First-principles data

3C-silver was studied in DFT-PBEsol, where its EPC constant λ equals 0.122 and its electronic MFP λe (T = 300 K) equals 52.49 nm. Experimentally, it has an electron–phonon coupling constant of 0.1 (empirical, from tunnelling, Tc and specific heat).
B2 ScRu (No. 221) was studied in DFT-r2SCAN, where its EPC constant λ equals 0.368 and its electronic MFP λe (T = 300 K) equals 11.12 nm.
AlB2-type zirconium diboride (+0.5% isotropic strain within the (10-10) plane) was studied in DFT-r2SCAN, where its EPC constant λ equals 0.129 and its electronic MFP λe (T = 300 K) equals 45.78 nm.
strontium monosilicide (No. 63) was studied in DFT-PBEsol, where its EPC constant λ equals 0.220 and its electronic MFP λe (T = 300 K) equals 9.202 nm.